Relaxed structures from a DFT study of these cases:
- bis(ethylcyclopentadienyl)ruthenium adsorbed on a full inhibitor layer of imidazole (bound by imidazole → C3H3N2* + ½ H2; 3.9 per nm²) on bare TiN(100)
- the reaction [C3H3N2]* + Ru(EtCp)2 → EtCp* + [C3H3N2]Ru(EtCp)* (Ru(EtCp)2 = bis(ethylcyclopentadienyl)ruthenium) at a full inhibitor layer of imidazole (bound by imidazole → C3H3N2* + ½ H2; 3.9 per nm²) on bare TiN(100)
- bis(ethylcyclopentadienyl)ruthenium adsorbed on a full inhibitor layer of imidazole (bound by imidazole → C3H3N2* + ½ H2; 3.9 per nm²), less one molecule per cell, on bare TiN(100)
- the reaction [C3H3N2]* + Ru(EtCp)2 → EtCp* + [C3H3N2]Ru(EtCp)* (Ru(EtCp)2 = bis(ethylcyclopentadienyl)ruthenium) at a full inhibitor layer of imidazole (bound by imidazole → C3H3N2* + ½ H2; 3.9 per nm²), less one molecule per cell, on bare TiN(100)

They can include metastable forms and reference structures, such as a clean host or a free molecule. Learned potentials proposed many of the starting structures, and made any amorphous part.

A slab (C32H36N92RuTi80), relaxed in r2SCAN+rVV10 with the first 80 atoms held:
241
Lattice="13.3585 0 0 0 13.3585 0 0 0 30" pbc="T T F"
N 0 0 6
N 6.679 0 6
Ti 4.676 0.668 6
Ti 11.355 0.668 6
N 2.672 1.336 6
N 9.351 1.336 6
Ti 0.668 2.004 6
Ti 7.347 2.004 6
N 5.343 2.672 6
N 12.023 2.672 6
Ti 3.34 3.34 6
Ti 10.019 3.34 6
N 1.336 4.008 6
N 8.015 4.008 6
Ti 6.011 4.676 6
Ti 12.691 4.676 6
N 4.008 5.343 6
N 10.687 5.343 6
Ti 2.004 6.011 6
Ti 8.683 6.011 6
N 0 6.679 6
N 6.679 6.679 6
Ti 4.676 7.347 6
Ti 11.355 7.347 6
N 2.672 8.015 6
N 9.351 8.015 6
Ti 0.668 8.683 6
Ti 7.347 8.683 6
N 5.343 9.351 6
N 12.023 9.351 6
Ti 3.34 10.019 6
Ti 10.019 10.019 6
N 1.336 10.687 6
N 8.015 10.687 6
Ti 6.011 11.355 6
Ti 12.691 11.355 6
N 4.008 12.023 6
N 10.687 12.023 6
Ti 2.004 12.691 6
Ti 8.683 12.691 6
Ti 0 0 8.112
Ti 6.679 0 8.112
N 4.676 0.668 8.112
N 11.355 0.668 8.112
Ti 2.672 1.336 8.112
Ti 9.351 1.336 8.112
N 0.668 2.004 8.112
N 7.347 2.004 8.112
Ti 5.343 2.672 8.112
Ti 12.023 2.672 8.112
N 3.34 3.34 8.112
N 10.019 3.34 8.112
Ti 1.336 4.008 8.112
Ti 8.015 4.008 8.112
N 6.011 4.676 8.112
N 12.691 4.676 8.112
Ti 4.008 5.343 8.112
Ti 10.687 5.343 8.112
N 2.004 6.011 8.112
N 8.683 6.011 8.112
Ti 0 6.679 8.112
Ti 6.679 6.679 8.112
N 4.676 7.347 8.112
N 11.355 7.347 8.112
Ti 2.672 8.015 8.112
Ti 9.351 8.015 8.112
N 0.668 8.683 8.112
N 7.347 8.683 8.112
Ti 5.343 9.351 8.112
Ti 12.023 9.351 8.112
N 3.34 10.019 8.112
N 10.019 10.019 8.112
Ti 1.336 10.687 8.112
Ti 8.015 10.687 8.112
N 6.011 11.355 8.112
N 12.691 11.355 8.112
Ti 4.008 12.023 8.112
Ti 10.687 12.023 8.112
N 2.004 12.691 8.112
N 8.683 12.691 8.112
Ti 4.679 0.651 10.239
Ti 11.369 0.653 10.223
N 9.348 1.346 10.227
Ti 0.66 1.981 10.23
Ti 7.306 2 10.235
N 12.022 2.67 10.231
Ti 3.367 3.327 10.231
Ti 10.029 3.368 10.227
N 1.34 4.005 10.242
N 8.013 4.004 10.249
Ti 6.013 4.69 10.216
Ti 12.678 4.682 10.215
N 10.682 5.343 10.249
Ti 2.018 6.028 10.238
Ti 8.682 6.014 10.229
N 0.003 6.681 10.244
Ti 4.673 7.343 10.236
Ti 11.34 7.315 10.238
Ti 0.688 8.681 10.219
Ti 7.345 8.672 10.214
Ti 3.34 10.022 10.248
Ti 10.012 10.02 10.23
N 8.009 10.683 10.242
Ti 6.002 11.374 10.241
Ti 12.7 11.375 10.235
N 10.688 12.017 10.244
Ti 2.01 12.681 10.244
Ti 8.674 12.688 10.179
N 6.678 0.001 10.269
N 2.671 1.329 10.253
N 5.341 2.67 10.258
N 4.008 5.34 10.251
N 6.679 6.682 10.257
N 2.679 8.019 10.262
N 9.35 8.016 10.251
N 12.022 9.346 10.251
N 5.344 9.354 10.254
N 1.336 10.686 10.252
N 4.006 12.021 10.266
N 0.004 13.355 10.271
Ti 9.356 1.338 12.211
Ti 12.026 2.677 12.232
Ti 1.333 4.003 12.241
Ti 0.009 6.68 12.247
Ti 12.007 9.349 12.238
N 8.696 12.677 12.179
N 11.327 0.677 12.306
Ti 2.652 1.321 12.255
N 0.662 2.011 12.335
N 3.322 3.326 12.334
Ti 8.003 4.001 12.253
N 6.029 4.703 12.285
N 12.705 4.671 12.324
Ti 4.019 5.338 12.27
N 8.678 6.001 12.31
Ti 9.335 8.015 12.276
N 0.636 8.675 12.296
N 7.355 8.721 12.282
Ti 5.363 9.343 12.264
Ti 1.33 10.685 12.271
Ti 8.032 10.703 12.286
N 6.021 11.348 12.313
Ti 10.668 12.013 12.282
Ti 6.717 0.022 12.36
N 4.682 0.675 12.351
N 7.357 2.005 12.356
Ti 5.324 2.656 12.426
N 10.013 3.325 12.358
Ti 10.697 5.327 12.433
N 2.008 5.996 12.36
Ti 6.685 6.665 12.435
N 4.679 7.341 12.352
N 11.357 7.35 12.366
Ti 2.686 8.015 12.429
N 3.35 10.024 12.36
N 10.024 10.007 12.362
N 12.673 11.341 12.353
N 1.998 12.692 12.361
Ti 13.331 13.357 12.407
Ti 4.027 12.021 12.476
H 11.802 0.283 14.401
H 12.338 2.806 14.548
N 5.32 3.064 14.47
H 1.533 3.424 14.479
N 10.718 5.28 14.504
N 6.934 7.042 14.453
N 2.394 8.199 14.501
N 4.221 12.074 14.53
H 1.984 10.302 14.639
N 7.71 13.154 14.602
C 9.023 0.04 14.707
H 3.513 4.202 14.671
H 9.064 6.861 14.677
C 12.793 0.162 14.817
H 9.445 1.045 14.752
H 6.66 11.294 14.849
H 13.245 11.289 14.816
C 7.615 11.787 14.759
C 8.166 7.416 14.917
C 8.88 11.249 14.878
N 9.802 12.288 14.863
H 4.501 0.81 14.968
H 9.437 3.621 14.951
C 4.549 4.086 14.961
H 11.944 6.979 15.005
H 4.992 7.762 15.015
C 1.724 9.297 14.958
H 4.198 9.983 15.021
H 7.288 2.463 15.056
H 0.401 4.695 15.097
C 6.061 7.876 15.109
H 9.163 10.233 15.115
C 6.498 3.19 15.171
H 2.245 6.163 15.161
C 0.103 12.288 15.193
C 0.814 3.7 15.269
C 10.027 4.443 15.334
C 1.87 7.168 15.252
C 4.491 13.157 15.342
C 0.177 1.243 15.377
C 13.071 2.658 15.367
C 11.337 6.162 15.365
C 4.355 10.994 15.363
N 8.13 8.397 15.814
N 5.13 4.813 15.902
C 6.804 8.695 15.941
N 0.835 9.052 15.904
C 1.281 12.665 15.878
C 1.324 0.704 15.976
C 6.369 4.259 16.037
C 0.93 7.698 16.104
H 1.412 3.736 16.183
H 2.035 11.986 16.25
Ru 11.463 12.068 16.249
H 12.466 2.879 16.256
H 2.104 1.264 16.475
N 10.153 4.723 16.617
C 10.988 5.81 16.646
H 6.44 9.451 16.622
N 4.673 11.307 16.605
C 4.758 12.678 16.598
H 7.098 4.646 16.735
H 10.588 1.701 16.923
H 0.346 7.192 16.858
H 11.315 9.386 17.26
H 5.013 13.233 17.488
H 11.271 6.277 17.577
C 11.318 10.415 17.589
H 9.15 10.944 17.567
H 0.138 10.84 17.837
C 10.172 11.243 17.756
H 8.761 0.206 17.866
C 12.48 11.193 17.913
C 10.308 1.711 17.979
H 9.606 2.531 18.123
C 10.602 12.564 18.116
C 12.051 12.514 18.22
C 9.71 0.371 18.385
H 12.7 13.347 18.445
H 11.207 1.944 18.553
H 9.47 0.382 19.456

A slab (C18H18N92Ti80), relaxed in r2SCAN+rVV10 with the first 80 atoms held:
208
Lattice="13.3585 0 0 0 13.3585 0 0 0 25" pbc="T T F"
N 0 0 6
N 6.679 0 6
Ti 4.676 0.668 6
Ti 11.355 0.668 6
N 2.672 1.336 6
N 9.351 1.336 6
Ti 0.668 2.004 6
Ti 7.347 2.004 6
N 5.343 2.672 6
N 12.023 2.672 6
Ti 3.34 3.34 6
Ti 10.019 3.34 6
N 1.336 4.008 6
N 8.015 4.008 6
Ti 6.011 4.676 6
Ti 12.691 4.676 6
N 4.008 5.343 6
N 10.687 5.343 6
Ti 2.004 6.011 6
Ti 8.683 6.011 6
N 0 6.679 6
N 6.679 6.679 6
Ti 4.676 7.347 6
Ti 11.355 7.347 6
N 2.672 8.015 6
N 9.351 8.015 6
Ti 0.668 8.683 6
Ti 7.347 8.683 6
N 5.343 9.351 6
N 12.023 9.351 6
Ti 3.34 10.019 6
Ti 10.019 10.019 6
N 1.336 10.687 6
N 8.015 10.687 6
Ti 6.011 11.355 6
Ti 12.691 11.355 6
N 4.008 12.023 6
N 10.687 12.023 6
Ti 2.004 12.691 6
Ti 8.683 12.691 6
Ti 0 0 8.112
Ti 6.679 0 8.112
N 4.676 0.668 8.112
N 11.355 0.668 8.112
Ti 2.672 1.336 8.112
Ti 9.351 1.336 8.112
N 0.668 2.004 8.112
N 7.347 2.004 8.112
Ti 5.343 2.672 8.112
Ti 12.023 2.672 8.112
N 3.34 3.34 8.112
N 10.019 3.34 8.112
Ti 1.336 4.008 8.112
Ti 8.015 4.008 8.112
N 6.011 4.676 8.112
N 12.691 4.676 8.112
Ti 4.008 5.343 8.112
Ti 10.687 5.343 8.112
N 2.004 6.011 8.112
N 8.683 6.011 8.112
Ti 0 6.679 8.112
Ti 6.679 6.679 8.112
N 4.676 7.347 8.112
N 11.355 7.347 8.112
Ti 2.672 8.015 8.112
Ti 9.351 8.015 8.112
N 0.668 8.683 8.112
N 7.347 8.683 8.112
Ti 5.343 9.351 8.112
Ti 12.023 9.351 8.112
N 3.34 10.019 8.112
N 10.019 10.019 8.112
Ti 1.336 10.687 8.112
Ti 8.015 10.687 8.112
N 6.011 11.355 8.112
N 12.691 11.355 8.112
Ti 4.008 12.023 8.112
Ti 10.687 12.023 8.112
N 2.004 12.691 8.112
N 8.683 12.691 8.112
N 0.007 -0.001 10.243
Ti 4.666 0.661 10.224
Ti 11.345 0.65 10.22
N 2.668 1.338 10.246
N 9.343 1.34 10.238
Ti 0.667 2.016 10.232
Ti 7.318 2.008 10.23
N 12.02 2.668 10.221
Ti 3.357 3.339 10.238
Ti 10.022 3.349 10.239
Ti 6.014 4.689 10.222
Ti 12.695 4.685 10.18
Ti 8.674 6.01 10.229
N 0.001 6.684 10.245
Ti 11.345 7.331 10.244
Ti 0.699 8.668 10.223
Ti 7.351 8.674 10.218
N 12.026 9.344 10.248
Ti 3.345 10.02 10.235
Ti 10.017 10.031 10.233
N 1.334 10.684 10.242
Ti 5.991 11.363 10.238
Ti 12.678 11.358 10.223
Ti 2.034 12.678 10.219
Ti 8.698 12.685 10.189
N 6.677 0 10.25
N 5.339 2.674 10.258
N 1.344 4.009 10.27
N 8.013 4.004 10.258
N 4.008 5.344 10.264
N 10.681 5.341 10.261
Ti 2.006 6.015 10.25
N 6.677 6.684 10.27
Ti 4.667 7.348 10.259
N 2.68 8.013 10.265
N 9.352 8.016 10.258
N 5.347 9.351 10.257
N 8.01 10.688 10.253
N 4.01 12.021 10.258
N 10.689 12.019 10.257
Ti 13.356 0.003 12.233
Ti 2.661 1.333 12.243
Ti 12.019 2.663 12.222
N 12.695 4.69 12.158
Ti 12.011 9.352 12.237
Ti 1.34 10.692 12.238
N 8.657 12.694 12.198
Ti 6.676 0.003 12.263
N 4.671 0.672 12.337
N 11.371 0.674 12.34
Ti 9.346 1.324 12.255
N 7.343 1.99 12.335
N 3.314 3.328 12.346
Ti 8.005 3.99 12.277
N 6.03 4.707 12.292
Ti 4.016 5.34 12.288
N 2.011 6.001 12.348
N 8.699 5.975 12.307
Ti 13.352 6.671 12.292
Ti 9.348 8.008 12.304
N 0.653 8.686 12.325
N 7.36 8.732 12.266
Ti 5.36 9.358 12.268
N 3.344 10.032 12.335
Ti 8.042 10.717 12.287
N 6.03 11.357 12.334
N 1.991 12.693 12.348
N 0.66 1.992 12.372
Ti 5.332 2.651 12.424
N 10.015 3.317 12.379
Ti 1.301 3.985 12.353
Ti 10.7 5.303 12.357
Ti 6.698 6.669 12.436
N 4.687 7.348 12.395
N 11.343 7.355 12.359
N 10.029 10.01 12.352
N 12.692 11.354 12.378
Ti 10.713 12.038 12.394
Ti 2.655 8.01 12.475
Ti 4.003 12.023 12.485
N 7.202 7.119 14.437
H 12.004 2.919 14.542
N 5.386 3.027 14.47
N 2.442 8.095 14.51
N 4.115 12.028 14.514
N 10.115 12.328 14.48
H 10.11 1.111 14.627
C 12.368 3.951 14.573
N 11.52 5.002 14.605
H 9.313 6.694 14.572
C 9.533 0.189 14.667
N 0.318 4.244 14.659
H 0.795 9.472 14.738
H 3.584 4.167 14.753
C 0.318 5.61 14.847
C 12.37 6.069 14.818
C 8.514 7.402 14.758
C 9.107 11.449 14.807
C 4.652 4.088 14.931
H 4.015 9.924 14.945
H 9.289 10.387 14.897
N 8.254 0.158 15.046
H 4.477 0.744 15.008
H 7.398 2.464 14.962
C 6.632 3.223 15.037
H 11.992 7.06 15.02
H 1.228 6.146 15.07
C 6.491 8.048 15.132
H 5.413 8.073 15.118
C 7.973 12.183 15.139
C 1.519 8.827 15.221
H 3.926 6.704 15.27
C 4.279 10.911 15.297
C 4.471 13.077 15.343
C 3.133 7.403 15.487
H 7.007 11.832 15.475
N 8.647 8.412 15.622
N 5.321 4.915 15.721
C 6.571 4.377 15.794
C 7.378 8.832 15.855
H 7.346 4.831 16.393
N 1.584 8.661 16.522
H 7.143 9.642 16.53
N 4.706 11.171 16.515
C 4.818 12.539 16.557
C 2.601 7.762 16.703
H 5.146 13.053 17.447
H 2.892 7.421 17.684

A slab (C32H36N92RuTi80), relaxed in r2SCAN+rVV10 with the first 80 atoms held:
241
Lattice="13.3585 0 0 0 13.3585 0 0 0 30" pbc="T T F"
N 0 0 6
N 6.679 0 6
Ti 4.676 0.668 6
Ti 11.355 0.668 6
N 2.672 1.336 6
N 9.351 1.336 6
Ti 0.668 2.004 6
Ti 7.347 2.004 6
N 5.343 2.672 6
N 12.023 2.672 6
Ti 3.34 3.34 6
Ti 10.019 3.34 6
N 1.336 4.008 6
N 8.015 4.008 6
Ti 6.011 4.676 6
Ti 12.691 4.676 6
N 4.008 5.343 6
N 10.687 5.343 6
Ti 2.004 6.011 6
Ti 8.683 6.011 6
N 0 6.679 6
N 6.679 6.679 6
Ti 4.676 7.347 6
Ti 11.355 7.347 6
N 2.672 8.015 6
N 9.351 8.015 6
Ti 0.668 8.683 6
Ti 7.347 8.683 6
N 5.343 9.351 6
N 12.023 9.351 6
Ti 3.34 10.019 6
Ti 10.019 10.019 6
N 1.336 10.687 6
N 8.015 10.687 6
Ti 6.011 11.355 6
Ti 12.691 11.355 6
N 4.008 12.023 6
N 10.687 12.023 6
Ti 2.004 12.691 6
Ti 8.683 12.691 6
Ti 0 0 8.112
Ti 6.679 0 8.112
N 4.676 0.668 8.112
N 11.355 0.668 8.112
Ti 2.672 1.336 8.112
Ti 9.351 1.336 8.112
N 0.668 2.004 8.112
N 7.347 2.004 8.112
Ti 5.343 2.672 8.112
Ti 12.023 2.672 8.112
N 3.34 3.34 8.112
N 10.019 3.34 8.112
Ti 1.336 4.008 8.112
Ti 8.015 4.008 8.112
N 6.011 4.676 8.112
N 12.691 4.676 8.112
Ti 4.008 5.343 8.112
Ti 10.687 5.343 8.112
N 2.004 6.011 8.112
N 8.683 6.011 8.112
Ti 0 6.679 8.112
Ti 6.679 6.679 8.112
N 4.676 7.347 8.112
N 11.355 7.347 8.112
Ti 2.672 8.015 8.112
Ti 9.351 8.015 8.112
N 0.668 8.683 8.112
N 7.347 8.683 8.112
Ti 5.343 9.351 8.112
Ti 12.023 9.351 8.112
N 3.34 10.019 8.112
N 10.019 10.019 8.112
Ti 1.336 10.687 8.112
Ti 8.015 10.687 8.112
N 6.011 11.355 8.112
N 12.691 11.355 8.112
Ti 4.008 12.023 8.112
Ti 10.687 12.023 8.112
N 2.004 12.691 8.112
N 8.683 12.691 8.112
Ti 4.675 0.663 10.224
Ti 11.345 0.657 10.233
N 2.669 1.335 10.24
N 9.339 1.339 10.241
Ti 0.66 2.004 10.224
Ti 7.313 2.013 10.246
N 12.02 2.669 10.244
Ti 3.382 3.322 10.221
Ti 10.026 3.349 10.213
N 1.343 4.011 10.233
Ti 6.024 4.695 10.234
Ti 12.667 4.683 10.215
N 4.014 5.342 10.243
Ti 2.019 6.043 10.211
Ti 8.687 6.005 10.234
N 0.001 6.682 10.232
Ti 4.673 7.354 10.236
Ti 11.357 7.359 10.236
N 9.351 8.019 10.246
Ti 0.676 8.685 10.225
Ti 7.339 8.667 10.233
Ti 3.337 10.003 10.244
Ti 10.035 10.032 10.231
N 1.332 10.689 10.243
Ti 12.666 11.339 10.233
Ti 2.035 12.677 10.224
Ti 8.692 12.678 10.193
N 0.003 13.352 10.246
N 6.679 0 10.257
N 5.35 2.675 10.256
N 8.017 4.005 10.255
N 10.684 5.35 10.255
N 6.681 6.681 10.26
N 2.676 8.017 10.26
N 12.025 9.348 10.26
N 5.343 9.354 10.257
N 8.007 10.682 10.252
Ti 5.982 11.367 10.25
N 4.007 12.017 10.262
N 10.687 12.024 10.258
Ti 13.355 0.014 12.236
Ti 2.668 1.337 12.238
Ti 9.344 1.319 12.247
Ti 1.339 4.004 12.207
Ti 4.015 5.337 12.24
Ti 0.01 6.688 12.226
Ti 9.349 8 12.242
Ti 1.333 10.678 12.24
N 8.659 12.685 12.21
Ti 6.68 0.004 12.278
N 4.676 0.668 12.307
Ti 12.013 2.675 12.264
N 3.332 3.344 12.334
N 10.008 3.308 12.283
Ti 8.03 4.007 12.269
N 6.021 4.688 12.344
N 12.717 4.686 12.317
N 2.012 5.984 12.276
N 8.699 6.011 12.328
N 0.671 8.681 12.298
N 7.352 8.7 12.339
Ti 5.335 9.359 12.265
N 10.024 10.005 12.312
Ti 8.022 10.707 12.285
N 1.981 12.696 12.319
N 11.356 0.678 12.364
N 0.671 2.01 12.386
N 7.354 2.001 12.379
Ti 10.719 5.352 12.402
N 4.665 7.347 12.357
N 11.356 7.344 12.363
Ti 11.993 9.366 12.423
N 3.328 10.006 12.377
N 6.007 11.359 12.384
N 12.687 11.373 12.354
Ti 10.701 12.045 12.39
Ti 5.343 2.669 12.464
Ti 6.684 6.692 12.451
Ti 2.674 7.979 12.5
Ti 4.002 12.042 12.481
N 5.212 2.689 14.51
N 10.737 4.899 14.473
H 0.643 5.931 14.522
N 6.827 6.835 14.512
N 10.113 12.189 14.517
N 3.799 12.251 14.511
H 1.623 8.54 14.588
N 12.174 9.378 14.566
H 9.796 0.939 14.713
H 12.577 3.8 14.668
C 2.217 7.622 14.68
H 8.085 8.573 14.737
C 9.353 13.299 14.723
H 3.159 3.223 14.795
H 9.595 10.142 14.845
C 9.237 11.158 14.791
H 1.781 11.546 14.772
C 11.519 3.858 14.9
H 12.104 7.272 14.939
H 8.703 5.355 14.991
H 12.707 11.412 15.017
N 8.08 13.068 15.04
C 9.528 4.667 15.087
C 1.461 6.39 15.077
C 7.998 11.699 15.091
H 7.197 2.203 15.155
H 5.684 5.17 15.232
C 7.604 7.737 15.219
C 12.49 8.241 15.218
C 2.674 11.95 15.232
H 5.662 13.103 15.209
C 4.116 3.035 15.257
C 12.834 10.372 15.265
C 6.212 2.527 15.442
H 5.056 8.649 15.372
H 7.089 11.199 15.401
C 6.327 6.005 15.473
H 3.701 9.774 15.464
C 4.683 12.724 15.461
N 10.912 3.015 15.728
C 3.211 7.727 15.747
C 9.65 3.52 15.85
C 4.133 8.884 15.929
C 2.253 5.639 15.985
H 2.2 4.587 16.222
N 13.32 8.44 16.247
C 0.175 9.794 16.294
H 8.913 3.062 16.493
C 3.263 6.536 16.47
C 7.522 7.402 16.548
N 2.778 12.171 16.523
N 4.347 3.111 16.552
C 5.673 2.788 16.679
N 6.712 6.31 16.703
C 4.049 12.674 16.676
H 11.035 6.046 16.827
H 0.824 10.257 17.023
H 4 6.281 17.219
Ru 0.992 6.835 17.209
H 7.981 7.894 17.393
C 4.501 9.176 17.379
H 5.21 10.002 17.431
H 6.161 2.774 17.641
H 13.069 4.281 17.56
H 4.422 12.989 17.638
H 10.894 7.542 17.734
C 11.14 6.481 17.825
H 4.956 8.305 17.852
H 3.611 9.464 17.942
C 0.009 5.165 18.107
C 12.553 6.332 18.281
H 9.143 5.862 18.408
H 2.073 4.669 18.84
C 1.246 5.363 18.799
C 10.166 5.785 18.78
H 10.411 4.725 18.869
C 13.315 7.251 19.096
C 1.206 6.661 19.398
H 12.998 8.242 19.384
H 10.208 6.227 19.778
H 2.007 7.123 19.956
